DFT results

| crystal | case | functional | remark | quadrupole coupling C_Q of ¹¹⁵In [MHz] |
|---|---|---|---|---|
| amorphous InGaZnO4 of low density (4.75 g/cm³) | In atom (bonded to 6 O; to 5 O without the defect; 3.86 Å from the defect) at an O vacancy (charge 0; the missing O was bonded to 1 In and 3 Zn; nearest metals Zn at 1.6 Å, In at 1.6 Å, Zn at 2.3 Å, Zn at 3.0 Å and Zn at 3.1 Å) | HSE06 on r2SCAN geometries | such values missed their lab check, which had only other elements; a learned potential made the glass; includes a lasting rearrangement of the glass | 303 |
| am-In2O3 | In atom (bonded to 6 O; to 5 O without the defect; 3.78 Å from the defect) at interstitial H (charge -1; as H on metal; nearest metals In at 1.9 Å, In at 2.0 Å, In at 2.8 Å, In at 2.8 Å and In at 3.1 Å) | HSE06 on r2SCAN geometries | such values missed their lab check, which had only other elements; a learned potential made the glass; usually not the lowest form at this charge; includes a lasting rearrangement of the glass | 138 |
| amorphous 3:1:2 indium-gallium-zinc oxide | In atom (bonded to 5 O and 1 H; to 6 O without the defect; 2.06 Å from the defect) at an O vacancy holding one H (charge +1; as H on metal; the missing O was bonded to 2 In, 1 Ga and 1 Zn; nearest metals Zn at 2.0 Å, In at 2.1 Å, Ga at 2.3 Å, In at 2.5 Å and Zn at 3.2 Å) | HSE06 on r2SCAN geometries | such values missed their lab check, which had only other elements; a learned potential made the glass | 308 |